{"compound": "Li2HfTiIr2GeSi", "space_group": "R3m", "system": "temperature: 900, bands: hse06, carriers: holes, doping: 19", "method": "strained cells' stresses (r2SCAN)", "longitudinal modulus M passed to AMSET [GPa]": 286}